Computed values

Compound, Space group, Functional, Cell volume per atom [A^3/atom]
BaCu2Te2, No. 164, BEEF-vdW, 28.5
ZrTiNbN3, No. 149, HISS, 10.8